Simulation summary

Compound & System & Theory & Remark & Arrhenius activation energy E$_{a}$ with the adsorbed state as initial state, T = 250 °C [eV] & log10 of the rate constant from the adsorbed state in s⁻¹ at 250 °C & log10(k$_{rev}$/s⁻¹) at 250 °C & log10 of the fraction of impinging molecules that react at 250 °C \\
\hline
amorphous SiO2 with 4.1 OH per nm² & reaction O-H* + HfCl4 → O-HfCl3* + HCl at a full inhibitor layer of methanesulfonic acid (bound by MeSO3H + OH* → CH3SO3* + H2O; 3.4 per nm²), less one molecule per cell,, 1.45 nm² cell, gas at 10 Pa & transition-state theory on HSE06-D3(BJ)//r²SCAN+rVV10 & not checked against measurements; one patch of a glass that a learned potential made; the slab has a lower form; with estimated vibrations & 0.87 & 4.7 & 11.3 & -1.1 \\